{"compound": "TiSi2", "space_group": "Fddd, #70", "system": "freestanding 0.87 nm thick membrane with (111) surface orientation, made, axes labelled so that a is shortest and c longest, 14-layer slab, both surfaces Si-terminated, cut plane 0.28 Å above the next Si layer, 4.4 O atoms/nm² in an ordered overlayer on the upper surface, T = 300 K, transport along [10-1]", "method": "PBEsol on rescaled r2SCAN geometries", "remark": "not checked against measurements; partly reconstructed from the ideal cut; for the clean film: partly reconstructed from the ideal cut", "ratio to the clean film's ballistic conductance (along the same crystal direction)": 0.872}